DFT results

Formula	Symmetry	Case	Functional	DOS within ~0.4 eV of EF [states/eV per atom]
MgRh₄Zr₃	R-3m	neutral vacancy on the magnesium sublattice, 32-atom cell	PBEsol	0.729